First-principles data

LaCe2Ir9 (R3m, #160) was studied in DFT-PBEsol, where its enthalpy of formation equals -0.51 eV per atom.

An isolated sheet of PbSnO2 (Pmma, #51) (1 layer) was studied in revTPSS, where its ionisation energy equals 4.71 eV.

Within PET-OMat-S (machine-learned potential), YSc5N6 (C2/m, #12) is found to have a lowest zone-center optical phonon frequency (negative if imaginary) of 160.3 1/cm.

The (10-10) facet of CoCuSn2 (P-3m1, #164) (13.8 Å film) was studied in DFT-PBE, where its density of states within about 0.2 eV of the Fermi energy equals 0.688 states/eV per atom.